Calculated properties

Crystal & Symmetry & Functional & Mean spins with what they induce (Fe) [μB] \\
\hline
K3ZnFe2F9 & C2 & r2SCAN+U & 4 \\